DFT results

Compound, System, Method, Remark, Result
bare Mo(110), "band of the C-C stretch of CH3 bonded to C (one mode per cell) at the reacting site before the step Et* → CH2=CH2* + H* (earlier: Et is adsorbed alone), 1.1 nm² cell", r2SCAN+rVV10, not checked against measurements, IR band intensity per simulation cell (electric field along the surface normal) 0.1 km/mol
α-cristobalite SiO2(101) with 4.9 single silanols per nm², "band of the rock of CH2 bonded to two C (the lower in wavenumber of 2 such; one mode per cell) at the reacting site after the step O-H* + Ir(MeCp)(chd) → O-Ir(chd)* + MeCpH (chd = 1,3-cyclohexadiene), 1.6 nm² cell", PBEsol, "not checked against measurements; the product may have lower forms; rough, from few k-points", "infrared intensity per cell, sum of the two in-plane polarizations 0.7 km/mol"